Compound, Space group, Case, Method, Result
6R-TaS₂, -, "uniaxial [11̄00] strain of -2.4%, laterally clamped", rev-vdW-DF2, DOS near E_F (about ±0.2 eV) 0.556 states/eV per atom; energy relative to the unstrained structure 7.220 meV atom⁻¹; longitudinal stress in uniaxial tension (+) or compression (−) -4.961 GPa
Zr2S, P63/mmc, at 5 GPa, GFN1-xTB (tight binding), DOS near E_F (about ±0.2 eV) 3.365 states/eV per atom
Pd₃Sn₄, #12, -, SCAN, DOS near E_F (about ±0.2 eV) 0.338 states/eV per atom
Ir₃PtCu, #160, under an applied pressure of 2.5 GPa, BLYP, DOS near E_F (about ±0.2 eV) 1.117 states/eV per atom
Co₄Ni₃, #139, -, GGA-PBEsol, DOS near E_F (about ±0.2 eV) 1.113 states/eV per atom; near-E_F spin polarization -72.12 %; isotropic shear modulus μ (Hill approximation) 113.9 GPa; E_VRH 294.8 GPa; single-crystal elastic constant C11 433.2 GPa; single-crystal elastic constant C12 85.26 GPa
Pt₂PbSi₂, #194, -, LDA, DOS near E_F (about ±0.2 eV) 0.357 states/eV per atom
Ta₂Ru₄CuNi, #123, -, TM, DOS near E_F (about ±0.2 eV) 0.760 states/eV per atom
CsNaCd₂Sb₂, #164, +1.5% uniaxial deformation along [11̄00], OFR2, DOS near E_F (about ±0.2 eV) 0.089 states/eV per atom
La3Ga4Sn2, C2/m, -, r²SCAN, DOS near E_F (about ±0.2 eV) 0.337 states/eV per atom
YScSe, #129, -1.6% equibiaxial strain in (001), LAK, DOS near E_F (about ±0.2 eV) 0.696 states/eV per atom
BaZn₃Si, #129, -, PBEsol+SOC, DOS near E_F (about ±0.2 eV) 0.454 states/eV per atom
Ti3SbO2, P-3m1, -, HSE, DOS near E_F (about ±0.2 eV) 0.546 states/eV per atom